| formula | symmetry | case | theory | remark | result |
|---|---|---|---|---|---|
| CoNiSi4 | P4/mmm | (101) surface, 6.2 Å film | GGA-PBEsol | - | mean nearest-neighbour distance 2.274 Å; film thickness t from the outermost nuclear positions 4.445 Å; shortest nearest-neighbor distance 2.252 Å |
| Ag3IBr2 | P-3m1, #164 | V(Ag)^{0} (next to 6 Br), 24-atom cell | GGA-PBE | doubtful | total spin magnetic moment of the cell 0.290 μB; largest local magnetic moment (spin contribution) 0.026 μB |